First-principles data

Calculations on monoclinic Sc<sub>4</sub>CNSeS in P2/m, monoclinic with vdW-DF-cx yield a density of states within about 0.4 eV of the Fermi level of 0.274 states/eV per atom.
Calculations on neutral antisite aluminum on the hafnium sublattice (AlHf) in rhombohedral Al<sub>3</sub>IrHf<sub>2</sub> in R-3m, rhombohedral (periodic cell with 24 atoms) with DFT-PBEsol yield a density of states within about 0.4 eV of the Fermi level of 0.625 states/eV per atom.